Calculated properties

We ran PBEsol on substitutional P on the S site (P(S)) in Zr2CS MAX phase (No. 194) (1 in 8) and found that its DOS near EF (about ±0.4 eV) is 0.210 states/eV per atom.

When substitutional Co on the In site (Co(In)) in spinel In2FeS4 (25% Co) is calculated with PBEsol, the DOS near EF (about ±0.4 eV) is 0.518 states/eV per atom, the spin polarization ratio near the Fermi energy is -52.47 % and the largest atomic spin magnetic moment is 3.174 Bohr magnetons.

When a neutral interstitial B atom (B(i)) in beta1-Ni3Si (32-atom cell) is calculated with LDA, the DOS near EF (about ±0.4 eV) is 0.480 states/eV per atom.

We ran RPBE on PtPd2Li2SN8 (No. 12) and found that its DOS near EF (about ±0.4 eV) is 0.571 states/eV per atom.

We ran PBEsol on a neutral B interstitial in Ti2TaNbRu4 (P4/mmm) (32-atom cell) and found that its DOS near EF (about ±0.4 eV) is 0.643 states/eV per atom.

When substitutional Ga on the Cd site (Ga(Cd)) (next to 6 Se) in SnCd2SSe2 (No. 156) (12.5% Ga) is calculated with LDA, the DOS near EF (about ±0.4 eV) is 0.156 states/eV per atom.

When ordered CdS0.5Se0.5 (No. 166) is calculated with PBE, the DOS near EF (about ±0.4 eV) is 0.109 states/eV per atom.

When substitutional Sn on the Si site (Sn(Si)) in orthorhombic PtSi (6.25% Sn) is calculated with r2SCAN+rVV10, the DOS near EF (about ±0.4 eV) is 0.231 states/eV per atom.